Simulation summary

With HSE, we obtain for monoclinic AlB3C3 (space group P2_1/c) a theoretical smallest direct gap of 2.56 eV.
With HSE, we obtain for K2SiO3 (space group Cmcm) a theoretical smallest direct gap of 5.68 eV.
With r²SCANh, we obtain for rhombohedral mercury titanate (HgTiO3) (space group R3c) a theoretical smallest direct gap of 2.65 eV, a theoretical Eg (with SOC) of 2.59 eV, a D_calc of 8.63 g/cm³ and a formation energy with respect to competing phases of 68 meV/atom.
Calculations on triclinic LaBiSbO6 (space group P-1) with r²SCAN+rVV10 yield a theoretical smallest direct gap of 1.73 eV.
With HSE, we obtain for tetragonal Cs4Ag2Ca2F11 (space group P4mm) a theoretical smallest direct gap of 2.18 eV, a D_calc of 4.48 g/cm³ and a formation energy with respect to competing phases of 36 meV/atom.
Calculations on hexagonal YZrO2N (space group P6_3cm) with HSE yield a theoretical smallest direct gap of 3.23 eV and a theoretical Eg (with SOC) of 3.20 eV.
Calculations on monoclinic Sr2FeRuO6 (space group C2/m) with r²SCAN+U yield a theoretical smallest direct gap of 1.18 eV.
Calculations on tetragonal NiGeRuO5 (space group I4/mmm) with r²SCAN+U yield a theoretical smallest direct gap of 1.16 eV.
Calculations on orthorhombic Be4SiN4 (space group Pmma) with HSE yield a theoretical smallest direct gap of 4.23 eV.
With r²SCAN+rVV10, we obtain for orthorhombic Sc2TiO5 (space group Pmmn) a theoretical smallest direct gap of 4.17 eV.
Calculations on tetragonal FeBeSi (space group P4/nmm) with HSE yield a theoretical smallest direct gap of 1.21 eV.
With r²SCAN, we obtain for monoclinic Ba2Sc2Se5 (space group C2/m) a theoretical smallest direct gap of 1.16 eV.
With HSE, we obtain for trigonal MgAlNbWN4 (space group P3m1) a theoretical smallest direct gap of 1.07 eV.
With HSE, we obtain for tetragonal AgCuTh2N2Te2 (space group P-4m2) a theoretical smallest direct gap of 2.23 eV.
With HSE, we obtain for tetragonal Cu3AsO4 (space group I-42m) a theoretical smallest direct gap of 0.53 eV and a theoretical Eg (with SOC) of 0.37 eV.
Calculations on trigonal K2LiSb3O9 (space group P-3) with HSE yield a theoretical smallest direct gap of 4.81 eV.
Calculations on orthorhombic Sr2ZrSe4 (space group Pnma) with r²SCAN yield a theoretical smallest direct gap of 1.23 eV.
Calculations on hexagonal RaRhCuH6 (space group P6_3/m) with r²SCAN+rVV10 yield a theoretical smallest direct gap of 1.59 eV.
Calculations on tetragonal GeMoO4 (space group I4_1md) with r²SCAN+U yield a theoretical smallest direct gap of 0.99 eV.
Calculations on monoclinic AIS (AgInS2) (space group P2_1/m) with HSE yield a theoretical smallest direct gap of 1.99 eV. Experiment gives AgInS2 (chalcopyrite, I-42d) a band gap of 1.9 eV.
With HSE, we obtain for post-aragonite CaCO3 (space group Pmmn) a theoretical smallest direct gap of 6.46 eV.
With HSE, we obtain for monoclinic Mg2Be(CN2)3 (space group Pc) a theoretical smallest direct gap of 4.89 eV.
With HSE, we obtain for rhombohedral MgZrN2 (space group R-3m) a theoretical smallest direct gap of 3.17 eV.
With HSE, we obtain for cubic CdCr2Te4 (space group Fd-3m) a theoretical smallest direct gap of 0.77 eV.